First-principles data

According to PBEsol, lithium iodide [Fm3̄m, no. 225] has a highest phonon at Γ with LO-TO splitting of 285 cm⁻¹ and a LO phonon at Γ of 285 cm⁻¹.